Calculated properties

crystal; space group; theory; result
Sc3C2Sb; P63/mmc; r2SCAN meta-GGA; "absorption of a small sphere in water (400 to 700 nm) 17 μm²/μm³; absorption of a small sphere in water (700 to 1350 nm) 7.1 μm²/μm³"
CoH₄C₆O₃; P-1, No. 2; r2SCAN+rVV10; "field gradient Vzz (Co) -11.2 ×10²¹ V/m²; field gradient's asymmetry (Co) 0.14; quadrupole coupling size (Co) 114 MHz; highest NQR line (Co) 24.4 MHz"
AlScLa; P4/nmm, No. 129; r2SCAN meta-GGA; "interband ε2 (3 eV) 12; interband ε2 (5 eV) 5.3"
Y2TiGaN; P4/mmm; r2SCAN meta-GGA; "field gradient Vzz (Ga) -3.58 ×10²¹ V/m²; field gradient's asymmetry (Ga) 0.00; quadrupole coupling size (Ga) 14.8 MHz; highest NQR line (Ga) 7.40 MHz; field gradient Vzz (N) -2.36 ×10²¹ V/m²; field gradient's asymmetry (N) 0.00"
MnICl; P2₁/m, No. 11; r2SCAN+U+rVV10; "nearest neighbours (Mn–Cl) 2.55 Å; nearest neighbours (Mn–I) 2.87 Å"
GaAg₂BO₄; I-4, No. 82; r2SCAN shifted to the HSE06 gap; "calculated onset above band gap 0.52 eV; onset of direct absorption at 10 per μm 4.49 eV; direct absorption at 589 nm 0.00 per μm; efficiency of an ideal solar cell 0.5 μm thick by direct absorption 8.8 %"
Rb₂CsAs; P6₃/mmc, No. 194; r2SCAN+rVV10; energy of formation -0.4 eV/atom
ZnPt₆La₂; P-3m1, No. 164; r2SCAN meta-GGA; calculated band gap 0.0 eV
Tl₁₂PoS₅; C2/m, No. 12; r2SCAN+rVV10; states at the Fermi level 0.045 per eV per atom
Ti₁₀GeSb₆; P-31m, No. 162; r2SCAN meta-GGA; "nearest neighbours (Ti–Ge) 2.54 Å; nearest neighbours (Ti–Ti) 2.75 Å; nearest neighbours (Ti–Sb) 2.77 Å"
CuPt₂ScSr; I-4m2, No. 119; r2SCAN meta-GGA; "reflectance (450 nm) 41 %; reflectance (550 nm) 44 %; reflectance (633 nm) 48 %; reflectance (650 nm) 50 %"
Hf₂CN; P4/mmm, No. 123; r2SCAN meta-GGA; "absorption of a small sphere in water (400 to 700 nm) 32 μm²/μm³; absorption of a small sphere in water (700 to 1350 nm) 6.1 μm²/μm³"
AgAsO2; C2; r2SCAN meta-GGA; "field gradient Vzz (Ag) -6.30 ×10²¹ V/m²; field gradient's asymmetry (Ag) 0.89; field gradient Vzz (As) -26.6 ×10²¹ V/m²; field gradient's asymmetry (As) 0.52; quadrupole coupling size (As) 200 MHz; highest NQR line (As) 104 MHz"
InRh₂Pu₂; P4/mbm, No. 127; r2SCAN meta-GGA; "sizes of spin moments (with spin-orbit coupling, Pu) 4.33 μB; sizes of spin moments (with spin-orbit coupling, Rh) 0.24 μB; net spin moment (with spin-orbit coupling) 9.23 μB per formula unit"
C₁₆H₉N₃O₂S₂; P2₁, No. 4; HSE06 hybrid DFT; calculated band gap 2.2 eV
CuYBaTe₂S; Cmcm, No. 63; r2SCAN+rVV10 shifted to the HSE06 gap; "refractive index at 589 nm (along a) 3.10; refractive index at 589 nm (along b) 3.17; refractive index at 589 nm (along c) 2.98"
MoV₂Te₆; C2/m, No. 12; r2SCAN+rVV10; elastic constant (C46) 10.9 GPa
NpY₃Ca₂N₆; C2/m, No. 12; r2SCAN meta-GGA; energy of formation -1.7 eV/atom
NaLa(CO3)2; Pmc21; r2SCAN shifted to the HSE06 gap; "refractive index at 589 nm (along a) 1.73; refractive index at 589 nm (along b) 1.71; refractive index at 589 nm (along c) 1.60"
Pt₃Co; Cmmm, No. 65; r2SCAN meta-GGA; "colour CIELAB (L*) 87; colour CIELAB (a*) 0.00; colour CIELAB (b*) 3; colour CIELAB (C*) 4"
Ti6C3P; P21/m; r2SCAN meta-GGA; "electrons per atom (filled shells, Ti 3d) 2.9; band centre from the Fermi level (filled shells, Ti 3d) -2.35 eV; electrons per atom (filled shells, C 2p) 3.4; band centre from the Fermi level (filled shells, C 2p) -3.43 eV; electrons per atom (filled shells, P 3p) 3.8; band centre from the Fermi level (filled shells, P 3p) -4.31 eV"
TlBi2NpO8; C2/m; r2SCAN shifted to the HSE06 gap with spin–orbit coupling; "refractive index at 589 nm (at 9° from a) 2.49; refractive index at 589 nm (nearly perpendicular to the ab plane) 2.77; refractive index at 589 nm (along b) 2.75"
MnZrP; P-62m, No. 189; r2SCAN meta-GGA; largest spin moment within a sphere 3.13 μB
FeRb₃O₃; C2/m, No. 12; r2SCAN+U; "field gradient Vzz (Fe) 8.32 ×10²¹ V/m²; field gradient's asymmetry (Fe) 0.22"